Simulation summary

Crystal; Case; Functional; Remark; log10(r/s⁻¹) for barrier crossing per vacant site from the gas at 1 Torr and 250 °C; log10(r/s⁻¹) for barrier crossing per vacant site from the gas at 1 Torr and 600 °C; log10(k/s⁻¹) for barrier crossing from the adsorbed state at 25 °C; log10(k/s⁻¹) for barrier crossing from the adsorbed state at 250 °C; log10(k/s⁻¹) for barrier crossing from the adsorbed state at 600 °C
α-cristobalite SiO2(101) with 4.9 single silanols per nm²; "etch step (*O)3SiF + HF(g) → (*O)2SiF2 + *OH (HF breaking the Si-O back bond; biaxially strained by +4%), 1.76 nm² cell"; transition-state theory on HSE06-D3(BJ)//r²SCAN+rVV10 with a CCSD(T) cluster correction; "r2SCAN+rVV10 missed its lab check on barriers; a higher saddle may lie on the way"; -7.8; -3.6; -16.9; -4.2; 2.5